Calculations on the (100) surface plane of monoclinic Co1 Ge1 Ni1 Si1 [P2_1] (4.6 Å thick film) with DFT (PBE) yield a work function of 4.60 eV.